DFT results

compound  space group  case  functional  remark  result  measured
the second transition state in the aqueous cleavage of the Si-N bond of Si(OH)3-N(CH3)2 (a cluster model of SiCN) by HF2⁻  -  3 further explicit waters, etchant at 1 mol/L, associative path; at this point: Si-N breaks and H transfer  B3LYP-D4/C-PCM  -  d(Si–N) for the bond to the leaving group 2.829 Å; magnitude of the imaginary frequency ν‡ 54 cm-1  -
organosilicate glass (SiCOH) with CH3/Si = 1/3 (Si30C10O55H30 model)  -  reaction Si-O + NH3 → Si-NH2 + H-O of one molecule with one Si-O bond, single 1.63 Å bond picked for low TS energy, attacked Si 4-fold coordinated by O, leaving O 2-fold coordinated by Si, bond angle at that O 126°  rev-vdW-DF2 on r2SCAN+rVV10 geometries  barely checked against measurements; the glass is a bond-switching model; probably about 0.2 eV too low, to judge by coupled cluster on molecules  ΔE‡ (relative to the separated gas molecule and glass) 0.56 eV; activation barrier ΔE‡ referenced to the molecule's most stable precursor state at the bond 0.96 eV  -
Ta3N5  Cmcm  Ge on Ta's site, on the 8f site with 6 N neighbours at a mean 2.09 Å  DFT (r2SCAN)  this charge state isn't settled  on-site magnetic moment of Ge in the +2 charge state, integrated over the PAW sphere 0.00 μB  -
amorphous SiO2 surface at a coverage of 4.1 F atoms per nm²  -  Cl atom (bonded to Hf; one of 4 alike) of intact adsorbed HfCl4, at a coverage of 0.69/nm²  HSE06 ΔSCF on r2SCAN+rVV10 geometries  not checked against measurements; one small patch, and a learned potential made the glass; the surface is metastable, as it has a lower form  ΔBE(Cl 2p3/2) vs. Cl bonded to Hf in HfCl4(g) -0.75 eV  -
InGaZnO4  P2/m  Zn on Ga's site, with its cations ordered, net spin 1 μB at charge 0 and 0 μB at charge -1  DFT (r2SCAN)  from an extrapolated curve; such barriers missed their lab check, and real ones can be far lower  activation barrier for capture of an electron at charge 0, Marcus model 0.86 eV; classical hole trapping barrier from configuration-coordinate potential energy curves, defect charge -1 before capture 0.02 eV; Marcus-theory energy barrier to hole capture, initial charge -1 0.02 eV  -
gaseous 4-methylamino-3-penten-2-one (Hacnac)  -  N atom (bonded to H and 2 C; donating an H bond to O), single molecule in vacuum  r2SCAN ΔSCF on r2SCAN+rVV10 geometries  -  binding energy E_b of the nitrogen 1s level with respect to the vacuum level on a scale anchored to one measured peak 405.04 eV; N 1s CLS relative to N coordinated to 3 H in an isolated NH3 molecule -0.48 eV; initial-state term of ΔE_B(N 1s) relative to N attached to 3 H in NH3 gas 1.27 eV; final-state relaxation contribution to the N 1s chemical shift from nitrogen bonded to 3 hydrogen atoms in the free NH3 molecule -1.75 eV  -
WOCl4 on Si(111) terminated by one H atom per surface Si atom  -  adsorbed as the whole molecule, 0.87 per square nanometre  rev-vdW-DF2//r2SCAN+rVV10  not checked against measurements; the gap nearly closes, so it's sensitive to the cell and method  adsorption energy (negative if bound) -0.47 eV  -
bare TiN(100) versus amorphous SiO2 with 4.1 OH per nm²  -  initial uptake of MoCl5 after the inhibitor dichlorodimethylsilane (100 Pa; a full layer wherever it stays), precursor supplied at 10 Pa  transition-state theory on r2SCAN+rVV10 (no better than guessing on published processes)  this method missed its lab check on sticking probabilities; first steps on ideal surfaces, not a film's selectivity; one patch of a glass that a learned potential made; the slab has a lower form; this approach missed its lab check on selectivity; uptake on SiO2 may be too low; uptake on TiN(100) may be too high  log10 of the uptake rate ratio, TiN(100) versus SiO2, 250 °C 1.0; log10 of the uptake rate ratio, TiN(100) versus SiO2, 400 °C 1.8  -
the reaction cyclo[CH2CH2CH2CHCH2CH2CHCH]* → cod* + H* on Si-terminated IrSi(011) (axes b < a < c)  -  cod: 1,5-cyclooctadiene  harmonic transition-state theory on optB88-vdW//rev-vdW-DF2  the same calculation in rev-vdW-DF2 missed its lab check on barriers  log10 of the rate constant of the forward reaction in s⁻¹ at 200 °C 1.3; log10 of the rate constant of the forward reaction in s⁻¹ at 300 °C 3.3; log10 of the rate constant of the forward reaction in s⁻¹ at 400 °C 4.8; log10(k_rev/s⁻¹) at 300 °C, per site at unit coverages 8.2  -
the reaction Ti(C2H5)(CH3)Cl2* → Ti(C2H4)(CH3)Cl2* + H* on Al-terminated Al3Ti(110)  -  -  harmonic transition-state theory on r2SCAN+rVV10//rev-vdW-DF2  the same calculation in rev-vdW-DF2 missed its lab check on barriers; further bonds break past the saddle  log10 of the rate constant of the forward reaction in s⁻¹ at 200 °C 2.6; log10 of the rate constant of the forward reaction in s⁻¹ at 300 °C 4.5; log10 of the rate constant of the forward reaction in s⁻¹ at 400 °C 5.8; log10(k_rev/s⁻¹) at 300 °C, per site at unit coverages 6.9  -
wurtzite-type Al0.75Sc0.25N doped with hafnium on 8.33% of the cation sites and carbon on 8.33% of the anion sites  -  zero external stress, random alloy modelled by one Al32Sc12Hf4C4N44 SQS  DFT (PBEsol)  the same calculation in HSE06 missed its lab check  calculated band-gap energy (counting any defect levels) 2.34 eV  -
[Sr(H2O)9]2+ cation in aqueous media  -  tricapped trigonal prismatic, singlet  ωB97M-V/SMD//B3LYP-D4 with no outer waters  -  IAO partial charge of Sr 1.78 e; average intrinsic atomic orbital (IAO) charge per coordinated water molecule 0.02 e; most positive H atomic charge (IAO) 0.421 e  -
bare RuAl(110)  -  surface Ru atom (bonded to 6 Al and 4 Ru, and to C of the adsorbate; 0.1 Å above the adsorbate-free surface's top heavy atom; one of 2 alike) beside intact adsorbed CH2, coverage 1.00 per nm²  r2SCAN on r2SCAN+rVV10 geometries  -  ground-state partial charge on Ru from Bader analysis -1.32 e; atoms-in-molecules (AIM) charge on Ru with the core vacancy present and its charge counted -1.27 e  -
vacuum-separated HfO2 (011) slab containing 8 cation planes and constructed from the non-centrosymmetric orthorhombic structure (space group Pca2_1)  -  polar axis c, with 1 × (O²⁻ added on the positive face and O²⁻ taken off on the negative face) per 37 Å² cell  PBEsol on r2SCAN+rVV10 geometries  not checked against measurements; includes the effect of the field from its faces' net charge; it may have no barrier to the lower form; only metastable  surface excess energy per unit area relative to the parent crystal, averaged over both sides 1.767 J/m²; total energy relative to the bulk m-phase (P21/c) 572.1 meV per cation  -
dissociation of gas-phase PCl2(SH)⁺ into PCl(SH)⁺ and Cl  -  -  ωB97M-V//ωB97X-D3(BJ)  not checked against measurements  fragmentation energy at 0 K 1.86 eV  -
B-Ta2O5  -  K dopant on a Ta site (K_Ta)  DFT (r2SCAN)  the spin is unsure; this charge state isn't settled  on-site magnetic moment of K in the +1 charge state, integrated over the PAW sphere 0.00 μB; on-site magnetic moment of K in the -1 charge state, integrated over the PAW sphere 0.00 μB  -
the gas-phase reaction TaEt5 → TaHEt4 + C2H4  -  -  transition-state theory on ωB97M(2)//ωB97M-V  not checked against measurements; the saddle lies below the separated products  log10(k∞/s⁻¹) at 200 °C 1.8; log10(k∞/s⁻¹) at 300 °C 3.7; log10(k∞/s⁻¹) at 400 °C 5.1  -
polar orthorhombic (Pca21) HfO2 with Y on 6.25% of the cation sites and compensating vacancies on 1.56% of the O sites  -  (001) film at +3% biaxial strain, one quasi-random Hf30Y2O63 cell, single domain, axis 1 the long one and 3 along the polarization as counted from fluorite  r2SCAN+rVV10  not checked against measurements  stiffness tensor element c44 81 GPa; stiffness tensor element c55 43 GPa; stiffness tensor element c66 87 GPa  -
cubic Rh(132) slab  Fm-3m, No. 225  non-reconstructed, misoriented from the (111) plane  RPBE on rescaled PBEsol geometries  not checked against measurements  vacuum work function 4.52 eV  Rh (Fm-3m): work function 4.98 eV (thermionic emission)
tetragonal titanium nitride Ti2N  P42/mnm, No. 136  carbon trapped by the titanium vacancy  r2SCAN+rVV10 on rescaled r2SCAN geometries  not checked against measurements; the lowest interstitial has a host atom off its site, which may take a high barrier to reach; in the undisturbed crystal it would dissolve less, bind to vacancies much more strongly and perhaps move faster  log₁₀ c_v for 50% C trapping at 100 °C (c_v in vacancies per host atom) -2.3; log₁₀ c_v for 50% C trapping at 400 °C (c_v in vacancies per host atom) -1.3; log₁₀ c_v for 50% C trapping at 800 °C (c_v in vacancies per host atom) -0.8  -
gas-phase reaction GeMe4 + H2S → GeMe3(SH) + CH4  -  -  transition-state theory on r2SCAN-D4//PBE0-D3(BJ)  not checked against measurements; the barrier from the reactants' complex may be much higher  log10 of the effective first-order rate constant in s⁻¹ for 100 Pa of coreactant at 200 °C -17.4; log10 of the effective first-order rate constant in s⁻¹ for 100 Pa of coreactant at 300 °C -13.7; log10 of the effective first-order rate constant in s⁻¹ for 100 Pa of coreactant at 400 °C -11.1  -
gaseous WO3⁻  -  doublet, anion of: tungsten trioxide  ωB97X-D3(BJ)  -  centre-to-ligand W–O distance 1.752 Å; angle subtended at W by two O atoms 116 deg  -
Si-Si oxidation step for Si in NH3/H2O2/H2O solution (cluster model: Si(SiH3)F2-SiH3)  -  extra explicit H2O: 3, etchant: 1 M and preassociated, oxidation: multistep  ωB97M-V/SMD//B3LYP-D4  this method missed its lab check  reactant complex (RC) electronic energy relative to infinitely separated reactants -33.8 kJ mol⁻¹; relative electronic energy of TS1 (Si–O formation and H transfer, separated reactants set to zero) -33.1 kJ mol⁻¹; E_elec rel. to isolated reactants (INT, adduct) -81.9 kJ mol⁻¹; electronic energy of the second transition state relative to the separated reactants (Si-O forms, Si-Si breaks and O-O breaks) -42.8 kJ/mol; E_el(product complex) − E_el(separated reactants) -645.7 kJ mol⁻¹  -
the reaction PO* → O* + P* on Si-terminated Mo3Si(110)  -  -  harmonic transition-state theory on rev-vdW-DF2  this method missed its lab check on barriers; the saddle has no imaginary mode on a rigid slab  log10 of the rate constant of the forward reaction in s⁻¹ at 200 °C 11.2; log10 of the rate constant of the forward reaction in s⁻¹ at 300 °C 11.5; log10 of the rate constant of the forward reaction in s⁻¹ at 400 °C 11.7; log10(k_rev/s⁻¹) at 300 °C, per site at unit coverages 4.3  -
fluorinated wurtzite ZnO(10-10), with 11.9 F per nm²  -  ligand transfer F* + AlCl(CH3)2 → Cl* + AlF(CH3)2, which hands Cl to a top Zn atom (originally bonded to 4 F and 1 O; already with 1 Cl in place of as many F), 1.34 nm² cell  r2SCAN+rVV10  not checked against measurements; the surface is metastable, as it has a lower form  energy of adsorption before the reaction step (negative if bound) -2.02 eV; energy of reaction between the separated reactants and the separated products -0.65 eV; energy change from the separated reactants to the products as adsorbed, desorption not included -2.41 eV; E_des(product) 1.76 eV  -
reaction SiCl2N(C(CH3)(NCH3))(CH3)* → Me-amd* + SiCl2* on Ni/Si-terminated NiSi(010) (axes b < a < c)  -  Me-amd: N,N'-dimethylacetamidinate  RPBE//rev-vdW-DF2  not checked against measurements  surface reaction energy ΔE, each adsorbate in its own cell -0.98 eV  -
reaction Si2Cl6* → 2 SiCl3* on Si-terminated NbSi2(10-12) precovered with 3.9 CH3O per nm²  -  A = 1.53 nm²  rev-vdW-DF2  this method missed its lab check on clean surfaces' barriers; the surface itself rearranges; the layer rearranges into a higher form than its reference, and a lower one may exist; the clean surface's value is doubtful; only an estimate, as no saddle converged; it binds differently on the clean surface  transition-state destabilization relative to the clean surface, both energies referenced to the gas (positive = less stable) 0.27 eV  -
bare Ru(0001) slab  -  reaction [C5H6O2]H* + Ru(EtCp)2 → [C5H6O2]Ru(EtCp)* + EtCpH (Ru(EtCp)2 = bis(ethylcyclopentadienyl)ruthenium) at a full inhibitor layer of acetylacetone (enol) (bound by Hacac → C5H7O2* + ½ H2; 2.5 per nm²), 1.57 nm² supercell, gas pressure 10 Pa  transition-state theory on r2SCAN+rVV10  not checked against measurements; with estimated vibrations  log10 of the pre-exponential factor for the reaction from the adsorbed state in s⁻¹ at 250 °C 12.8; lg(k/s⁻¹) for the reaction starting from the adsorbed state, 250 °C -12.1  -
gaseous Ru(CO)2(PF3)⁺  -  doublet, cation of: dicarbonyl(trifluorophosphine)ruthenium  ωB97X-D3(BJ)  -  centre-to-ligand Ru–C distance 1.999 Å; Ru–P interatomic distance 2.159 Å; angle subtended at Ru by two C atoms 179 deg; minimum C-Ru-P angle 89 deg; largest C–Ru–P bond angle 90 deg  -
isolated neutral Al–Y atom pair  -  zero of energy at infinitely separated atoms, lowest electronic state obtained  scalar-relativistic MP2  not checked against measurements  E_int at R = 1.2 Å 49.73 eV; E_int at R = 1.3 Å 33.26 eV; E_int at R = 1.4 Å 22.33 eV; E_int at R = 1.5 Å 15.10 eV; E_int at R = 1.6 Å 10.29 eV; E_int at R = 1.8 Å 4.777 eV  -
clean (100)-oriented TiN surface  -  reaction Mo(MeCp)(CO)2(NO) → O* + C8H7MoNO2* (Mo(MeCp)(CO)2(NO) = dicarbonyl(methylcyclopentadienyl)(nitrosyl)molybdenum) at a full inhibitor layer of butanethiol (bound by BuSH → C4H9S* + ½ H2; 5.6 per nm²), less one molecule per cell,, supercell area of 1.78 nm²  optB88-vdW//r2SCAN+rVV10  not checked against measurements; the reference layer relaxed to a lower form  ΔE, separated reactants → adsorbed products -0.03 eV  -
the aqueous conversion of [CoF(OH)(H2O)4]⁺ (octahedral, singlet) to [CoF(OH)(H2O)4]⁺ (octahedral, quintet)  -  -  PBE0-D3(BJ)/SMD//B3LYP-D4 with no outer waters  not checked against measurements  change in standard Gibbs free energy at 25 °C -35.5 kJ mol⁻¹  -